DFT results

(Al, F) co-doped rutile TiO2 with 1 Al replacing Ti and 1 F replacing O in 8 formula units, most stable configuration found, (110)-oriented film coherently strained on RuO2, Cm symmetry | HSE06 on r2SCAN+rVV10 geometries (remark: not checked against measurements) | computed E_gap 3.69 eV
zinc blende AlN with Zn on 4.17% of the cation sites and Hf on 4.17% of the cation sites, stress-free, one quasi-random Al44Zn2Hf2N48 cell | HSE06 on r2SCAN+rVV10 geometries (remark: this method missed its lab check) | computed E_gap (counting any defect levels) 3.19 eV
wurtzite Al0.75Sc0.25N co-doped with Zn (8.33% of cation sites) and Zr (8.33% of cation sites), stress-free, Al28Sc12Zr4Zn4N48 SQS supercell, one configuration | HSE (remark: this method missed its lab check) | computed E_gap (counting any defect levels) 3.27 eV
polar orthorhombic (Pca21) ZrO2 with Ge on 6.25% of the cation sites, (001) film at -3% biaxial strain, one quasi-random Zr30Ge2O64 cell | r²SCAN (remark: not checked against measurements) | computed E_gap (counting any defect levels) 4.21 eV
rutile TiO2 with 1 Sn for Ti in 8 formula units, (101) film clamped to the lattice of IrO2, space group P-1 | GGA-PBEsol (remark: not checked against measurements; for one orientation of the dopants) | computed E_gap 1.98 eV
wurtzite GaN with Mg on 4.17% of the cation sites and Hf on 4.17% of the cation sites, stress-free, one quasi-random Ga44Mg2Hf2N48 cell | HSE06 on r2SCAN+rVV10 geometries (remark: this method missed its lab check) | computed E_gap (counting any defect levels) 3.25 eV
wurtzite GaN co-doped with Ca (8.33% of cation sites) and Si (8.33% of cation sites), (0001) film, equibiaxial strain -2%, one SQS realization, cell contents Ga40Ca4Si4N48 | DFT-LDA (remark: the same calculation in HSE06 missed its lab check) | computed E_gap (counting any defect levels) 1.86 eV
polar orthorhombic (Pca21) HfO2 with Ti on 12.5% of the cation sites, stress-free, one quasi-random Hf28Ti4O64 cell | r²SCAN (remark: not checked against measurements) | computed E_gap (counting any defect levels) 3.30 eV
α-PbO2-type TiO2 with 2 La for Ti and 1 O vacancy in 8 formula units, lowest arrangement found, stress-free, space group P1 | HSE06 on r2SCAN+rVV10 geometries (remark: not checked against measurements; the α-PbO2-type cell is probably only metastable; the α-PbO2-type cell is partly reconstructed; the α-PbO2-type cell's phonons weren't tested) | computed E_gap 4.46 eV
anatase TiO2:Be,F (1 Be replacing Ti, 2 F replacing O, 8-formula-unit cell), lowest-energy config. found, stress σ = 0, s.g. P1 | GGA-PBEsol (remark: not checked against measurements) | computed E_gap 2.21 eV
monoclinic (P21/c) HfO2 where Y occupies 12.5% of the cation sites and F occupies 6.25% of the anion sites, stress-free, Hf28Y4O60F4 SQS supercell, one configuration | HSE (remark: not checked against measurements) | computed E_gap (counting any defect levels) 5.88 eV
5-layer stack of BN in Ab Bc Ca Ac Cb stacking, sites labeled bottom to top, uppercase for anions and lowercase for cations | HSE06 on r2SCAN+rVV10 geometries (remark: not checked against measurements) | computed E_gap 5.36 eV
cubic zinc-blende GaN with 25% of the cations substituted by Mg and 12.5% by Nb, stress-free, Ga30Mg12Nb6N48 SQS supercell, one configuration | r2SCAN+rVV10 (remark: the same calculation in HSE06 missed its lab check) | computed E_gap (counting any defect levels) 1.43 eV
monoclinic polymorph of Hf0.5Zr0.5O2 (space group P21/c), Hf16Zr16O64 SQS supercell, one configuration, matched to the polar phase's (111) plane at 0% biaxial strain, own lowest-energy orientation | GGA-PBEsol (remark: not checked against measurements; the monoclinic phase is strongly distorted) | computed E_gap 4.25 eV
silicon-alloyed rutile TiO2 containing 1 Si in place of Ti per 8 formula units, coherently strained (001) film, biaxial ε_∥ = -2%, C2/m symmetry | DD-PBE0 on r2SCAN+rVV10 geometries (remark: not checked against measurements) | computed E_gap 3.11 eV
Mg/O co-substituted wurtzite AlN (2.08% of cation sites Mg, 2.08% of anion sites O), cell relaxed to zero stress, single Al47MgN47O SQS, all units switched together via the layered hexagonal phase | HSE06 on r2SCAN+rVV10 geometries | computed E_gap (at the transition state) 4.60 eV
perovskite-structured GdScO3, (001) film, 0% biaxial epitaxial strain, Pnma | HSE06 on r2SCAN+rVV10 geometries (remark: not checked against measurements; functionals give different space groups; 4f levels left out) | computed E_gap 6.33 eV
3R-stacked bilayer MoSe2 (AbA BcB), biaxially strained by +1%, stacking written from the bottom layer up, anion sites capitalized | rev-vdW-DF2 (remark: not checked against measurements) | computed E_gap 1.10 eV
wurtzite AlN co-doped with Mg (25% of cation sites) and Hf (25% of cation sites), stress-free, Al24Mg12Hf12N48 SQS supercell, one configuration | GGA-PBEsol (remark: the same calculation in HSE06 missed its lab check) | computed E_gap (counting any defect levels) 1.94 eV
perovskite BaZrO3 with 2 Ca for Ba in 8 formula units, one quasi-random cell, stress-free, space group Pmm2 | r2SCAN+rVV10 (remark: not checked against measurements) | computed E_gap 3.92 eV
Ca3 Hf2 O7 (No. 36) | DD-PBE0 on r2SCAN+rVV10 geometries | computed E_gap 6.85 eV
wurtzite AlN with Sc on 16.7% of the cation sites, (0001) film at -3% biaxial strain, one quasi-random Al40Sc8N48 cell | r²SCAN (remark: the same calculation in HSE06 missed its lab check) | computed E_gap (counting any defect levels) 4.52 eV
vacancy-compensated Sc-doped Pca2₁ Hf0.5Zr0.5O2, Sc on 6.25% of cation sites and vacancies on 1.56% of O sites, ε = 0% (biaxial), (111) film, Hf15Zr15Sc2O63 SQS supercell, uniform P reversal, spacer and polar layers trading places | HSE06 on r2SCAN+rVV10 geometries | computed E_gap (at the transition state) 5.44 eV
Sr-substituted Pbca HfO2 (antipolar orthorhombic), Sr/(all cations) = 3.12%, compensating O vacancy site fraction = 1.56%, Hf31SrO63 SQS supercell, one configuration, matched to the polar phase's (111) plane at -3% biaxial strain, own lowest-energy orientation | HSE06 on r2SCAN+rVV10 geometries (remark: not checked against measurements) | computed E_gap (counting any defect levels) 5.74 eV